{"formula": "amorphous Si2N2O with 1.7 NH2, 3.4 OH and 3.4 NH per nm²", "case": "etch step (*N)(*O)2SiF + HF(g) + NH3(g) → (*N)(*O)SiF2 + *OH + NH3(g) (HF breaking the Si-O back bond, with NH3 as the proton's relay), at the Si that starts bonded to F at 1.59, O at 1.62, O at 1.62 and N at 1.70 Å, whose 1.62 Å bond breaks, 1.18 nm² cell", "xc": "HSE06-D3(BJ)//r²SCAN+rVV10", "remark": "its edge-sharing tetrahedra may be unusually reactive; one patch of a glass that a learned potential made; one site of one small amorphous model; the surface is metastable, as it has a lower form", "calculated HOMO–LUMO gap of the thin slab after the step (including surface states, any gaseous product removed) [eV]": 5.31, "highest occupied eigenvalue of the reacted slab, referenced to the vacuum level, with no gas-phase products present [eV]": -6.79, "slab LUMO energy vs. vacuum after reaction, with any gas-phase product removed [eV]": -1.48}
{"formula": "interstitial F at the coincidence interface of tetragonal MoSi2(110) with Ru(0001)", "case": "one solute atom per 1.24 nm², matched at 7:19 surface cells, rotated by 4.2°, Ru strained by 1.6% and 1.3%", "xc": "r²SCAN", "remark": "not checked against measurements; an idealized interface, with no sites tried inside the Ru; the conductor would break within itself first", "free-surface segregation energy from an interstitial site in bulk MoSi2 (negative if bound) (solute on the Ru fracture surface) [eV]": -5.57}
{"formula": "amorphous 1:1:4 indium-gallium-zinc oxide", "case": "O atom (bonded to 1 In, 1 Ga and 1 Zn; 3.61 Å from the defect) at an O vacancy holding one H (charge -1; as H on metal; the missing O was bonded to 1 In and 2 Zn; nearest metals Zn at 1.6 Å, Zn at 1.8 Å, In at 1.8 Å, Zn at 2.8 Å and In at 2.9 Å)", "xc": "LAK on r²SCAN geometries", "remark": "such values missed their lab check; a learned potential made the glass; metals trap two of the electrons, and in HSE06 such forms are almost never as stable as charge +1", "¹⁷O quadrupole coupling C_Q (eQV_zz/h) [MHz]": 4.34}
{"formula": "alpha-Al₂O₃", "sg": "R3̄c", "case": "Agᵢ, total magnetic moment 2 μB for q = +3 and 1 μB for q = +2", "xc": "HISS", "remark": "the same atoms are lower as another defect; such values missed their lab check", "photon energy of vertical emission on electron capture at charge +3, if radiative [eV]": 6.65, "Franck-Condon photoionization energy for electron release from charge +2 [eV]": 9.21, "vertical emission energy for radiative hole capture at charge state +2 [eV]": 0.23, "vertical excitation energy from the VBM to the defect level, initial charge state +3 [eV]": 2.80}
{"formula": "amorphous 1:3:6 indium-gallium-zinc oxide", "case": "O atom (bonded to 2 In and 1 Ga; 3.08 Å from the defect) at an O vacancy holding one H (charge -1; as H on metal; the missing O was bonded to 1 In, 1 Ga and 2 Zn; nearest metals Zn at 1.5 Å, Ga at 1.7 Å, Zn at 2.0 Å, In at 2.6 Å and Ga at 3.5 Å)", "xc": "HSE06 on r²SCAN geometries", "remark": "such values missed their lab check; a learned potential made the glass; metals trap two of the electrons, and in HSE06 such forms are almost never as stable as charge +1", "¹⁷O quadrupole coupling C_Q (eQV_zz/h) [MHz]": 2.20}
{"formula": "NbSi₂", "sg": "P6₂22", "case": "solute Rh atoms, element-rich limits at μ_i = μ_i(pure element) or where a vacancy formation energy reaches zero, other compounds neglected", "xc": "r²SCAN", "remark": "this method missed its lab check; this route is in doubt", "activation energy for Nb-vacancy-mediated diffusion at equilibrium under Nb-rich conditions, referenced to the most stable site [eV]": 9.25, "activation energy for Nb-vacancy-mediated diffusion at equilibrium under Si-rich conditions, referenced to the most stable site [eV]": 6.91}
{"formula": "AlH₃/Al-terminated Al₃Ta(110) with an Ta precoverage of 17.9 nm⁻²", "case": "surface cell area 1.4 nm²", "xc": "rev-vdW-DF2", "remark": "this method missed its lab check on clean surfaces; an adsorbed state may be short-lived", "adsorption energy, with more negative values meaning stronger binding [eV]": -3.89, "shift in adsorption energy vs. the clean surface (positive if weaker) [eV]": -1.74}
{"formula": "Pca2₁ Hf₀.₅Zr₀.₅O₂ with Sc on 12.5% and W on 6.25% of the cation sites", "case": "fully relaxed, single Hf₁₃Zr₁₃Sc₄W₂O₆₄ SQS", "xc": "r²SCAN", "remark": "not checked against measurements", "a-axis length [angstrom]": 5.268, "lattice constant b [angstrom]": 5.034, "c lattice parameter [angstrom]": 5.068}
{"formula": "amorphous SiO₂ surface with 4.1 OH groups per square nanometer", "case": "reaction O-H* + O-GaCl2* → (O)2GaCl* + HCl (later ligand exchange; following O-H* + GaCl3 → O-GaCl2* + HCl; the grafted Ga is bonded to one O and one OH of the surface), 1.45 nm² supercell", "xc": "transition-state theory on rev-vdW-DF2//r²SCAN+rVV10", "remark": "r2SCAN+rVV10 missed its lab check on barriers; one patch of a glass that a learned potential made; the products lie above the transition state", "log₁₀(k/s⁻¹) for barrier crossing at 100 °C": -3.9, "log₁₀(k/s⁻¹) for barrier crossing at 200 °C": -0.2, "log₁₀(k/s⁻¹) for barrier crossing at 300 °C": 2.2, "log₁₀(k/s⁻¹) for barrier crossing at 400 °C": 3.8}
{"formula": "hexagonal La2O3", "sg": "P-3m1", "case": "Al on La's site next to F on O's site, charge +1, on the O site with 6 La at 2.73 Å", "xc": "r²SCAN", "remark": "such values missed their lab check", "O 1s ΔBE (initial state, defective minus perfect crystal, 2-atom average at 4.3 Å from the defect center) [eV]": 0.04}
{"formula": "amorphous In-Ga oxide (In:Ga = 1:5)", "case": "O atom (bonded to 3 Ga at 1.86 to 2.08 Å), defect-free, quenched sample 5", "xc": "r²SCAN with semicore states", "remark": "such values missed their lab check; a learned potential made the glass", "¹⁷O quadrupole coupling C_Q (eQV_zz/h) [MHz]": 3.98}
{"formula": "fluorinated bixbyite In2O3(111), with 3.4 F per nm²", "case": "ligand transfer F* + HCOOH → HCOO* + HF, which hands HCOO to a top In atom (originally bonded to 3 O and 3 F), 1.78 nm² cell", "xc": "HSE06-D3(BJ)//r²SCAN+rVV10", "remark": "not checked against measurements; the reagent may bind far more strongly at the surface's O", "ΔE_ads before reaction (negative if bound) [eV]": -1.00}